Calculated properties

Q: What does r²SCAN give for a neutral Ir-site vacancy (V_{Ir}) in TiIrCoAl in P4mm, #99 (periodic cell with 32 atoms) (remark: doubtful: the result may have an error that comes from the set-up or the analysis)?
A: The avg. 1NN radial relaxation around the defect (+ outward, − inward) is -0.058 Å.

Task: estimate the optB88-vdW result for the (001) surface of TiPd2 in I4/mmm (17.2 Å film).
Answer: density of electronic states g(E) within roughly 0.2 eV on either side of the Fermi level 0.867 states/eV per atom

Q: What does WC give for YPd2Au8(1 0 0) in C2/m, #12 (14.4 Å thick) (remark: doubtful: it includes the strain energy of another functional's geometry)?
A: The surface formation energy is 1.53 J/m2.

Task: estimate the SevenNet-l3i5 (machine-learned potential) result for double perovskite Ca2AlTaO6.
Answer: volume 11.4 Å³ per atom

Q: What does r²SCAN give for the (110) surface of TiPt2Cu in P4/mmm (9.1 Å film)?
A: The surface formation energy is 1.51 J/m2.

Task: estimate the GGA-PBEsol result for HgZn3S3Te(11-20) in P3m1, #156 (6.0 Å thick).
Answer: surface formation energy 0.28 J/m2

Task: estimate the r²SCAN+rVV10 result for As at the S position (As_{S}) (next to 2 Hf and 1 Sn) in HfSnS4 in C2/m, #12 (1 of 24 replaced).
Answer: substitutional energy 2.81 eV

Q: What does r²SCAN+rVV10 give for N at the S position (N_{S}) (site 2 of 3) in NbW2S3Te3 in Cm, #8 (1 of 9 replaced)?
A: The substitutional energy is 1.52 eV.

Q: What does PET-MAD-S 1.6 (machine-learned potential) give for the (110) surface of CuAl4 in I4/mmm (8.0 Å film)?
A: The surface formation energy is 1.26 J/m2.

Q: What does GGA-PBEsol give for RbLiSnCl6(11-20) in P312, #149 (9.7 Å thick)?
A: The ionization potential is 6.62 eV.

Task: estimate the HSE result for Ir at the Pt position (Ir_{Pt}) in BaPt2Zn4 in P42/mnm, #136 (1 of 8 replaced).
Answer: density of electronic states g(E) within roughly 0.4 eV on either side of the Fermi level 0.250 states/eV per atom

Q: What does GGA-PBEsol give for Hg substituting for Zn (next to 6 Pd and 8 Zn) in Pd2Zn3 in R-3m (1 in 21)?
A: The substitutional energy is 0.86 eV.